wurtzite ZnO with Cd on 8.33% of the cation sites, stress-free, one quasi-random Zn44Cd4O48 cell, uniform polarization reversal through the layered hexagonal structure
functional: DFT-LDA
remark: the same calculation in r2SCAN+rVV10 missed its lab check; real films switch at far lower fields
E<sub>c</sub>,int from the path's maximum slope, forward direction: 19.6 MV/cm
theoretical intrinsic coercivity from the steepest slope of the polarization-reversal path, backward: 19.6 MV/cm

dissociation step *Rh(CH<sub>2</sub>CHCH<sub>2</sub>)<sub>3</sub> → *Rh(CH<sub>2</sub>CHCH<sub>2</sub>)<sub>2</sub> + *CH<sub>2</sub>CHCH<sub>2</sub> on O/Rh(111) with 10.2 O atoms per nm² already on the surface, 1.57 nm² of surface per periodic cell
functional: optB88-vdW//rev-vdW-DF2
remark: the same calculation in rev-vdW-DF2 missed its lab check on clean surfaces' barriers; the path may rise further; only an estimate, as no saddle converged
E<sub>TS</sub> − E<sub>IS</sub>, with the adsorbed reactant as initial state: 0.13 eV

the reaction Mo(C6H6)(CO)3(g) + 3/2 O2(g) → Mo(s) + C6H6(g) + 3 CO2(g)
functional: rev-vdW-DF2
remark: this method missed its lab check, putting depositions too far uphill
reaction energy (electronic): -7.25 eV
reaction Gibbs energy at 200 °C with all gaseous species at partial pressures of 1 bar: -7.97 eV
reaction Gibbs energy at 300 °C with all gaseous species at partial pressures of 1 bar: -8.13 eV
reaction Gibbs energy at 400 °C with all gaseous species at partial pressures of 1 bar: -8.28 eV

interface model of monoclinic HfO<sub>2</sub>(001) on a-SiO<sub>2</sub>, Hf atom (bonded to 7 O at 2.04 to 2.25 Å; 6.2 Å into the monoclinic HfO2 from the interface) in a stack
functional: r2SCAN ΔSCF on HSE06 geometries
remark: atoms' shifts narrowly missed their lab check; one small model of the interface; the frozen core made Hf's shifts 21% too large in test molecules
Hf 4f binding energy shift with respect to the average peak position within the monoclinic HfO<sub>2</sub>: 0.06 eV

gas-phase reaction [Ga(OtBu)]2 → 2 Ga(OtBu)
functional: PBE0-D3(BJ)
remark: not checked against measurements
Δ<sub>diss</sub>H(298 K): 112.0 kJ/mol
ΔS(298 K, 1 bar) for the reaction: 205 J/(mol K)

reaction SeBr<sub>2</sub>(g) → SeBr(g) + Br(g)
functional: PBE0-D3(BJ)//ωB97X-D3(BJ)
remark: not checked against measurements
0 K bond dissociation energy: 2.05 eV

CNH<sub>2</sub>* → CNH* + H* on the Ni/Si-terminated NiSi(010) surface (lattice parameters b < a < c)
functional: rev-vdW-DF2
remark: not checked against measurements
Δ<sub>r</sub>E for separately adsorbed species: 0.15 eV

HfO<sub>2</sub>(-111) (monoclinic, hydroxylated, 2.3 terminal OH nm⁻² + 2.3 bridging OH nm⁻²), C atom (bonded to 2 H, O and C; one of 3 alike) of intact adsorbed (3-aminopropyl)triethoxysilane, coverage 0.76 × 10¹⁴ cm⁻²
functional: HSE06 ΔSCF on r2SCAN+rVV10 geometries
remark: its lab check passed, but had no case like this; partly dissociated, with a bond stretched by over 18%; a bond of the surface opens
BE(C 1s) relative to E<sub>vac</sub> of the surface prior to adsorption (single-line experimental calibration): 291.33 eV